{"compound": "Al(CH₃O)(CH₃)₂ adsorbed on the Al-terminated Al₃Ta(110) surface", "method": "rev-vdW-DF2", "C-O bond length of the adsorbed species [Å]": 1.44}
{"compound": "Al(CH3CH(CH2)CH3)(dmap) adsorbed on Al/Ni-terminated NiAl(110)", "system": "dmap: 1-dimethylamino-2-propoxide", "method": "rev-vdW-DF2", "C-O bond length of the adsorbed species [Å]": 1.45, "Al-N bond length of the adsorbed species [Å]": 2.16, "largest C-N bond length inside the adsorbate [Å]": 1.49}